DFT results

## SiHI₃ on a tetragonal MoSi₂(110) surface terminated by both Mo and Si atoms
rev-vdW-DF2 results
remark: some starts fell apart, so it may be short-lived
minimum bond length from adsorbed-species iodine to surface molybdenum: 2.85 Å
nearest-neighbour distance from adsorbate Si to surface Si: 2.51 Å
maximum I-Si bond length within the adsorbate: 2.70 Å
Si–H bond length in the adsorbate: 1.50 Å

## HI_ad on the molybdenum (110) facet already bearing Cp ligands at a surface density of 2.3 nm⁻², periodic surface cell of 1.75 square nanometres
rev-vdW-DF2 results
minimum bond length from adsorbed-species iodine to surface molybdenum: 2.85 Å
I–H bond length in the adsorbate: 1.83 Å